Computed values

compound & symmetry & theory & remark & formation energy [eV per atom] \\
\hline
SnGe6Si & P3m1 & DFT-PBEsol & - & 0.05 \\
Zr2VPd3Si3 & Amm2 & PET-OMat-S (machine-learned potential) & - & -0.80 \\
Mg4SnZnO6 & P2/m & SevenNet-l3i5 (machine-learned potential) & - & -2.03 \\
TaSi2CGe2 & P3m1 & PET-OMat-S (machine-learned potential) & - & 0.30 \\
La2HfN2Se2 & P-6m2 & DFT-PBE & - & -1.28 \\
La2TiFeO6 & Fm-3m & LAK & doubtful: it includes the strain energy of another functional's geometry & -3.22 \\
Cd3S2Se & P3m1 & PBE+D3(BJ) & doubtful: it includes the strain energy of another functional's geometry & -0.66 \\
Cs2NiAsI & Ima2 & DFT-PBE & doubtful: it includes the strain energy of another functional's geometry & -0.47 \\
Zr3NbO8 & R-3m & MACE-MPA-0 (machine-learned potential) & - & -3.21 \\
Al4HfZrC5 & R3m & DFT-PBE & - & -0.45 \\
Sn4BNS2 & P-3m1 & PET-OMat-S (machine-learned potential) & - & 0.23 \\
PdAuAg6 & P4/mmm & SevenNet-0 (machine-learned potential) & - & -0.05 \\